Simulation summary

When the (010) surface of Ga2AlPAs2 [Imm2] (7.9 Å film) is calculated with r2SCAN+D3(BJ), the electron affinity χ is 4.1 eV.

We ran optPBE-vdW on a slab model of the (001) surface of SrCuSn2 (roughly 9 Å in thickness, outermost Sn sites occupied by Ge) and found that its DOS within ~0.2 eV of E_F is 0.504 states/eV per atom.

When a neutral platinum-on-lanthanum antisite in rhombohedral LaPt4Zn2Al [R-3m] (32-atom supercell) is calculated with r2SCAN, the mean radial displacement of the defect's first coordination shell (positive outward) is -0.056 Å and the largest displacement magnitude among host-lattice atoms is 0.095 Å.

When the (001) surface of monoclinic FeTeO3F [P21/c] (12.3 Å thick) is calculated with r2SCAN+rVV10 (remark: not the ground state), the net magnetic moment μ is 0.8 μB per atom.

When a neutral Sc-on-Ga antisite in Sc10Ga3Sb3 [P-62m] (32-atom cell) is calculated with HSE06, the DOS within ~0.4 eV of E_F is 0.577 states/eV per atom.

We ran r2SCAN on orthorhombic ordered LaP0.25As0.75 [Cmmm] and found that its cell volume per atom is 29 Å³/atom.

When substitutional scandium on the hafnium site in monoclinic HfTi5C3 [C2/m] (1 out of 4) is calculated with HSE06, the DOS within ~0.4 eV of E_F is 0.437 states/eV per atom.

We ran PBEsol on hexagonal ordered Sc8Se0.5S0.5 [P-62m] and found that its cell volume per atom is 22 Å³/atom.

We ran LDA on substitutional indium on the aluminum site (next to 6 Ca and 3 Mg) in hexagonal CaMgAl [P-62m] (1 out of 9) and found that its DOS within ~0.4 eV of E_F is 0.519 states/eV per atom.

We ran LDA on the (110) surface of tetragonal YNpSb2 [P4/mmm] (6.1 Å thick) and found that its calculated band gap is 0.0 eV.

When substitutional silicon on the tin site (site 2 of 2) in tetragonal BeCdSn2As4 [I-4] (1 out of 8) is calculated with PBEsol, the substitutional energy is -0.1 eV.

We ran r2SCAN+D3(BJ)+SOC on hexagonal NbAuAl [P-6m2] and found that its DOS within ~0.4 eV of E_F is 0.581 states/eV per atom.